Computed values

compound; symmetry; system; method; remark; result
Ba4AlGaTe8; Pm; -; DFT (PBEsol); -; "vL (polycrystal) 2.914 km/s; transverse wave speed cT in a polycrystalline solid 1.604 km/s; Debye temperature from elastic constants 162.4 K"
Au2ZnSnTe4; I-4; on the lattice of Au2ZnGeTe4; PET-OMAD-S (machine-learned potential); without LO-TO splitting; maximum zone-center phonon frequency (no LO-TO splitting) 196 cm⁻¹
tetragonal Rb2ZnSiTe4; #121; -; OFR2; -; CBM effective mass 0.37 m_e
FeNi2Ag; R-3m; -; DFT (PBEsol); -; "elastic modulus C12 130.9 GPa; elastic modulus C13 111.2 GPa; elastic modulus C33 303.2 GPa; elastic modulus C44 52.82 GPa; largest local spin magnetic moment μ_spin 2.678 μ_B; νH 0.337"
tetragonal Ba2AlO3Br; #129; -; r²SCAN+D3(BJ); -; "lowest optical-branch frequency at the BZ center (negative for an imaginary mode) 35.75 cm⁻¹; mean clamped-ion dielectric constant 3.732; long-wavelength index of refraction (isotropic average) 1.932; extraordinary minus ordinary refractive index -0.008"
magnesium aluminium oxide spinel; -; -; hybrid DFT (HSE06); -; computed direct gap Eg,dir 7.192 eV
TiNi2; Fd-3m; +1.6% uniaxial strain along [001]; DFT-LDA; -; V/N 11.8 A^3/atom
La3O4Br; P4/mmm; on the lattice of Ac3O4Br; DFT (r2SCAN); -; "lowest optical-branch frequency at the BZ center (negative for an imaginary mode) -36.12 cm⁻¹; mean clamped-ion dielectric constant 3.854; long-wavelength index of refraction (isotropic average) 1.963; extraordinary minus ordinary refractive index -0.177"
rhombohedral Cd7Se3Te4; #160; -; PET-MAD-S 1.6 (machine-learned potential); -; "elastic modulus C44 10.95 GPa; νH 0.355; vL (polycrystal) 3.230 km/s; transverse wave speed cT in a polycrystalline solid 1.531 km/s; Debye temperature from elastic constants 160.8 K"
BaSrZn2O2S2; P3m1; -; MVS; -; CBM effective mass 0.30 m_e
NbVW; Imma; -; hybrid DFT (HSE06); -; Debye temperature from elastic constants 388.2 K
tetragonal Sr2Cu2ZnO2Se2; #139; -; rMS-RPBEl; -; heat of formation -1.31 eV atom⁻¹